crystal  symmetry  case  functional  result  experiment
19H-SiC  P3m1  +2.25% biaxial strain parallel to (11-20), zero out-of-plane strain  DFT (r2SCAN)  m<sub>h</sub>* (harmonic average over directions) 0.679 mₑ; strain energy 18.63 meV per atom; mean in-plane stress σ<sub>∥</sub> (positive = tensile) 12.40 GPa  unstrained SiC (6H, P63mc): hole mass 1 m_e
Pb3Ge2Si  P3m1  -  DFT (LDA)  ΔE<sub>f</sub> 0.3 eV/atom  -
Co<sub>2</sub>InGe  Fm-3m  -  DFT (PBE)  calculated band gap E<sub>g</sub> 0.0 eV  -
In<sub>2</sub>PSb  P3m1  -  DFT (PBE)  DOS near E<sub>F</sub> (about ±0.2 eV) 0.053 states/eV per atom; isotropic shear modulus μ (Hill approximation) 21.79 GPa; E<sub>VRH</sub> 56.26 GPa; C11 74.66 GPa; C12 33.33 GPa; C13 23.72 GPa  -